Calculated properties

formula & symmetry & case & theory & remark & result \\
\hline
Nb2PtCo3 & R-3m & - & LDA (VWN) & - & density of states within about 0.2 eV of the Fermi level 1.507 states/eV per atom \\
tetragonal CaAuGa₃ & I4mm, tetragonal & - & DFT-LDA & - & density of states within about 0.2 eV of the Fermi level 0.353 states/eV per atom \\
tetragonal Au₂CuPbS₄ & I-42m, tetragonal & - & r2SCAN meta-GGA & - & density of states within about 0.2 eV of the Fermi level 0.589 states/eV per atom \\
orthorhombic Ti₃Sn & - & - & DFT-LDA & - & density of states within about 0.2 eV of the Fermi level 0.991 states/eV per atom \\
monoclinic Zr₂CoGe & P2₁/m, monoclinic & +0.5% (010) biaxial strain & DFT (PBEsol) & - & density of states within about 0.2 eV of the Fermi level 0.941 states/eV per atom; energy relative to the unstrained cell 0.435 meV/atom; mean in-plane stress, positive in tension 0.834 GPa \\
tetragonal Pd₅Cu₄ & I4/mmm, tetragonal & +2% (100) biaxial strain & DFT-LDA & - & density of states within about 0.2 eV of the Fermi level 0.784 states/eV per atom \\
orthorhombic Sc₂HfNiCu₂Al₃ & Amm2, orthorhombic & +1.2% (001) biaxial strain & r2SCAN meta-GGA & - & density of states within about 0.2 eV of the Fermi level 0.554 states/eV per atom; energy relative to the unstrained cell 2.790 meV/atom; mean in-plane stress, positive in tension 2.281 GPa \\
monoclinic Mo₂As₃ & C2/m, monoclinic & -0.8% (001) biaxial strain & r2SCAN meta-GGA & - & density of states within about 0.2 eV of the Fermi level 0.371 states/eV per atom; energy relative to the unstrained cell 1.704 meV/atom; mean in-plane stress, positive in tension -2.069 GPa \\
cubic Ti₆NiIn & Pm-3, cubic & pressurized to 1.5 GPa & HSE06 hybrid DFT & - & density of states within about 0.2 eV of the Fermi level 0.671 states/eV per atom \\
tetragonal ScRuZn₅ & P4/mmm, tetragonal & in the ScRuAl₅ lattice & PBEsol+SOC & - & density of states within about 0.2 eV of the Fermi level 0.679 states/eV per atom \\
hexagonal TiNi₃SiGe & P-6m2, hexagonal & pressurized to 6 GPa & DFT (PBEsol) & - & density of states within about 0.2 eV of the Fermi level 0.694 states/eV per atom \\
Li3YBi2 & P-3m1 & - & r2SCAN-L & - & density of states within about 0.2 eV of the Fermi level 0.063 states/eV per atom \\
tetragonal Sr₂MgAl₇ & P-4m2, tetragonal & - & HSE06 hybrid DFT & - & density of states within about 0.2 eV of the Fermi level 0.174 states/eV per atom \\
VMo3 & Fm-3m & at 5 GPa & vdW-DF2 & - & density of states within about 0.2 eV of the Fermi level 0.595 states/eV per atom; mean Fermi velocity 6.069 10⁵ m/s; shear modulus (Hill average) 96.84 GPa; Young's modulus (Hill average) 255.4 GPa; elastic constant C11 406.5 GPa; elastic constant C12 148.6 GPa \\
monoclinic Ir₃Sn₄ & C2/m, monoclinic & - & DFT-LDA & - & density of states within about 0.2 eV of the Fermi level 0.551 states/eV per atom \\
orthorhombic SrMoO₃ & Imma, orthorhombic & - & r2SCAN+SOC & doubtful & density of states within about 0.2 eV of the Fermi level 0.404 states/eV per atom \\
Al4MnCu & P4/mmm & on the lattice of Ti4MnCu & DFT-LDA & - & density of states within about 0.2 eV of the Fermi level 0.651 states/eV per atom; spin polarisation near the Fermi level -34.03 %; largest spin moment on one atom 1.435 μB \\
cubic Y₃HfO & Pm-3m, cubic & - & LAK & - & density of states within about 0.2 eV of the Fermi level 1.324 states/eV per atom \\
hexagonal LaPd & P6₃/mmc, hexagonal & - & rev-vdW-DF2 & - & density of states within about 0.2 eV of the Fermi level 0.690 states/eV per atom; mean Fermi velocity 4.477 10⁵ m/s \\
BaAuSn & P63/mmc & - & LDA (VWN) & - & density of states within about 0.2 eV of the Fermi level 1.090 states/eV per atom \\
orthorhombic Ti₃In₅ & Cmmm, orthorhombic & - & r2SCAN+SOC & - & density of states within about 0.2 eV of the Fermi level 0.593 states/eV per atom \\
tetragonal KFeP & P4/nmm, tetragonal & pressurized to 1.5 GPa & TPSS & - & density of states within about 0.2 eV of the Fermi level 0.545 states/eV per atom \\
PtTa2S4Se2 & C2/m & -1.2% uniaxial strain along [010] & rev-vdW-DF2 & - & density of states within about 0.2 eV of the Fermi level 0.158 states/eV per atom; energy relative to the unstrained cell 1.582 meV/atom; uniaxial stress, positive in tension -1.961 GPa \\
PdNiSn6 & P-1 & - & HSE06 hybrid DFT & - & density of states within about 0.2 eV of the Fermi level 0.394 states/eV per atom \\
La4Ir3Si & Pmm2 & at 3 GPa & DFT (PBEsol) & - & density of states within about 0.2 eV of the Fermi level 0.586 states/eV per atom \\
cubic La₂Au₆In & Fm-3m, cubic & in the Sr₂Au₆In lattice & vdW-DF-cx & doubtful & density of states within about 0.2 eV of the Fermi level 0.553 states/eV per atom \\
tetragonal ErZrCo₂ & P4/mmm, tetragonal & - & DFT (PBEsol) & - & density of states within about 0.2 eV of the Fermi level 2.064 states/eV per atom; mean Fermi velocity 1.067 10⁵ m/s; spin polarisation near the Fermi level -70.81 %; largest spin moment on one atom 2.566 μB \\
orthorhombic PdSn₄ & Ccce, orthorhombic & - & DFT-LDA & doubtful & density of states within about 0.2 eV of the Fermi level 0.422 states/eV per atom \\
rhombohedral Mg₂InN & R-3m, rhombohedral & - & r2SCAN meta-GGA & - & density of states within about 0.2 eV of the Fermi level 0.201 states/eV per atom; mean Fermi velocity 7.222 10⁵ m/s \\
rhombohedral SiAl₂C & R-3m, rhombohedral & - & DFT (PBEsol) & - & density of states within about 0.2 eV of the Fermi level 0.189 states/eV per atom; mean Fermi velocity 10.88 10⁵ m/s; shear modulus (Hill average) 44.91 GPa; Young's modulus (Hill average) 120.1 GPa; elastic constant C11 249.1 GPa; elastic constant C12 45.26 GPa \\
hexagonal Ba₄Pt₂AuZn & P-6m2, hexagonal & - & sX-LDA & - & density of states within about 0.2 eV of the Fermi level 0.657 states/eV per atom \\
CrAg3Te4 & P-43m & - & TASK & - & density of states within about 0.2 eV of the Fermi level 0.485 states/eV per atom; spin polarisation near the Fermi level 24.53 %; largest spin moment on one atom 3.159 μB \\